First-principles data

Q: What does ωB97M-V/SMD//B3LYP-D4 give for the third intermediate in the aqueous cleavage of the Si-O bond of Si(OH)3-OSiH3 (a cluster model of SiO2) by water (3 further explicit waters, in pure water, associative path; at this point: adduct)?
A: The Si-O Wiberg bond order (bond to the leaving group) is 0.36, the intrinsic atomic orbital charge on the central Si is 1.88 e and the intrinsic atomic orbital charge on the leaving O is -0.85 e.

Q: What does r2SCAN+rVV10//rev-vdW-DF2 give for CH₃N(CH)CH₂_ad → CH₃N(C)CH₂_ad + H_ad on δ-Ni₂Si (100) (Ni-terminated, axes b < a < c) (remark: the same calculation in rev-vdW-DF2 missed its lab check)?
A: The activation barrier from the adsorbed reactant is 0.91 eV.

Task: estimate the r2SCAN+rVV10 result for the etch step CCl4(g) → CCl3 (near the surface, with no covalent bond to it) + Cl (on 2 Hf), where the CCl3 is held as a cation (CCl4 breaking its C-Cl bond) on m-HfO₂(001), clean surface (A = 1.06 nm² per surface cell) (remark: the surface is metastable, as it has a lower form).
Answer: zero-point correction to the activation barrier (from the adsorbed state) -0.01 eV, zero-point correction to the transition-state energy (relative to the separated reactants) 0.01 eV and zero-point correction to the adsorption energy before reaction 0.02 eV

Task: estimate the r2SCAN+rVV10 result for the etch step (*O)2Si(OH)2 + H2O(g) → (*O)Si(OH)3 + *OH (H2O breaking the Si-O back bond; once the site has reacted with 1 H2O) on hydroxylated α-cristobalite SiO₂(101) (4.9 OH/nm², single silanols) (1.63 nm² slab model).
Answer: highest occupied level of the slab (before the step, relative to vacuum) -8.41 eV, lowest unoccupied level of the slab (before the step, relative to vacuum) -1.82 eV and change in the cell's outward dipole (at the transition state, from the surface before the step) 0.44 e Å